Computed values

Ni32Si32F in Cm (no spin) was studied in r2SCAN, where its density equals 5.97 g/cm³, its cohesive energy equals 5.06 eV/atom and its states at Fermi level equals 0.269 per eV per atom.
Within r2SCAN, PmMg<sub>2</sub>Ir in Cmcm is found to have a density of 7.22 g/cm³, an energy above competing phases of 15 meV/atom and a states at Fermi level of 0.57 per eV per atom.
Within r2SCAN, LaAu5Zn in I-4m2 is found to have a density of 14.40 g/cm³, an energy above competing phases of 3 meV/atom, a cohesive energy of 3.73 eV/atom and a states at Fermi level of 0.36 per eV per atom.
LaBi<sub>3</sub>Ti<sub>3</sub>O<sub>12</sub> in Pc was studied in r²SCAN+rVV10, where its density equals 7.64 g/cm³, its energy above competing phases equals -3 meV/atom and its cohesive energy equals 5.92 eV/atom.
Within r²SCAN+rVV10, ScMoO<sub>2</sub> in P2/c is found to have a density of 5.45 g/cm³, an energy above competing phases of 437 meV/atom, a cohesive energy of 6.39 eV/atom and a states at Fermi level of 0.28 per eV per atom.
Within r2SCAN, CsNi<sub>2</sub>As<sub>2</sub> in C2/m is found to have a density of 5.72 g/cm³, an energy above competing phases of -54 meV/atom, a cohesive energy of 3.62 eV/atom and a states at Fermi level of 0.32 per eV per atom.
Ti2WGa in P4/mmm was studied in r2SCAN, where its density equals 9.18 g/cm³, its energy above competing phases equals 21 meV/atom, its cohesive energy equals 5.39 eV/atom and its states at Fermi level equals 0.52 per eV per atom.
ZnBe3Si4N8 in P1 (no spin) was studied in r2SCAN, where its density equals 3.72 g/cm³ and its cohesive energy equals 5.62 eV/atom.
copper was studied in PBEsol, where its density equals 9.33 g/cm³, its energy above competing phases equals 0 meV/atom and its states at Fermi level equals 0.30 per eV per atom. As measured, it has a density of 8.933 g/cm³ (polycrystal, drawn wire).
Within r²SCAN+U, In<sub>2</sub>V<sub>2</sub>O<sub>7</sub> in Pnma is found to have a density of 6.15 g/cm³.
LuCuSi in P63/mmc was studied in r2SCAN, where its density equals 8.46 g/cm³, its energy above competing phases equals -46 meV/atom, its cohesive energy equals 4.97 eV/atom and its states at Fermi level equals 0.33 per eV per atom.
Sr<sub>16</sub>Ni<sub>15</sub>FeO<sub>48</sub> in Cm was studied in r²SCAN+U, where its density equals 5.35 g/cm³ and its energy above competing phases equals 8 meV/atom.
Bi2SnTe4 in R-3m was studied in r²SCAN+rVV10, where its density equals 7.30 g/cm³, its energy above competing phases equals -4 meV/atom and its cohesive energy equals 2.91 eV/atom. Experimentally, Bi2SnTe4 (R-3m) has a density of 7.49 g/cm³ (trigonal, calculated from lattice parameters).
Within r2SCAN, SrCa3Hf4O12 in Pm is found to have a density of 7.14 g/cm³, an energy above competing phases of 8 meV/atom and a cohesive energy of 7.02 eV/atom.
Within r2SCAN, aluminium arsenate in I-4 is found to have a density of 2.80 g/cm³ and an energy above competing phases of 13 meV/atom. Measurements on AlAsO4 (alarsite, P3121) find a density of 3.32 g/cm³.
Bi8S3 in R-3m was studied in r²SCAN+rVV10, where its density equals 8.67 g/cm³, its energy above competing phases equals 37 meV/atom, its cohesive energy equals 2.86 eV/atom and its states at Fermi level equals 0.06 per eV per atom.